Calculated properties

We ran DFT-r2SCAN on B7N5O3 (space group No. 187) and found that its formation energy is -1.73 eV per atom. We ran DFT-r2SCAN on PrNi7 (space group C2/m) and found that its formation energy is -0.10 eV per atom. We ran DFT-HSE06 on GeSe16Zn15 (space group No. 217) and found that its formation energy is -0.80 eV per atom. We ran DFT-r2SCAN on Al4Ni13Pd2Ta (space group No. 123) and found that its formation energy is -0.43 eV per atom. When Ag16Al16GeS24Te7 (space group No. 3) is calculated with r2SCANh, the formation energy is -0.77 eV per atom. When C18HgSi17Ta36 (space group No. 187) is calculated with DFT-r2SCAN, the formation energy is -0.55 eV per atom. We ran r2SCANh on BGa3O6 (space group No. 62) and found that its formation energy is -2.22 eV per atom. When Ba16Cu7LaNpO48Te7 (space group No. 65) is calculated with DFT-r2SCAN, the formation energy is -2.16 eV per atom. When Fe3Ga3Mn2 (space group No. 47) is calculated with DFT-r2SCAN, the formation energy is -0.13 eV per atom. We ran DFT-r2SCAN on Na2As7Te12 (space group C2/m) and found that its formation energy is -0.10 eV per atom. When B11Cs3H2Si (space group No. 12) is calculated with r2SCAN+rVV10, the formation energy is -0.17 eV per atom. We ran DFT-r2SCAN on N6NaZr4 (space group No. 63) and found that its formation energy is -1.45 eV per atom.